Calculated properties

HfNiPd₂ (P4/mmm)
functional: r2SCAN
bulk modulus B: 196 GPa

RbSb2(PO4)(SO4)2 (P-1)
functional: r2SCAN
bulk modulus B: 29 GPa

SrMnRhP₂ (I-4m2)
functional: r2SCAN
bulk modulus B: 75 GPa

Zn2CrWO6 (P21/c)
functional: r2SCAN+U
bulk modulus B: 217 GPa